Compound  Space group  Case  Functional  ⁶⁹Ga quadrupole coupling constant [MHz]  net unpaired spin inside the atomic Voronoi polyhedron [electrons]
β-Ga2O3  C2/m  Al on Ga's site next to Zn on Ga's site, charge +1, spin 1, on the Ga site with 4 O at a mean 1.84 Å and the Ga site with 6 O at a mean 2.00 Å, about C1 symmetry, nucleus: Ga with 4 O at 1.82 to 1.92 Å, 1.92 Å from the atom with the most spin  DD-PBE0 on HSE06 geometries  31.6  -0.006
wurtzite gallium nitride  P6₃mc, hexagonal  potassium dopant on a gallium site (K_Ga), charge 0, spin 1, about Cs symmetry, nucleus: Ga with 4 N at 1.92 to 1.96 Å, 1.96 Å from the atom with the most spin, mean of 2 alike  PBEsol on HSE06 geometries  14.4  -0.001